Calculated properties

Heusler MnCo2Si (Fm-3m), +1% biaxial strain in the (001) plane, other dimensions held
functional: PET-OMat-S (machine-learned potential)
remark: without LO-TO splitting
highest-frequency Γ mode without LO–TO splitting: 292 cm^-1

Ca4 Hg1 O5 (I4/m)
functional: HSE06
cell volume per atom: 14 Å³ per atom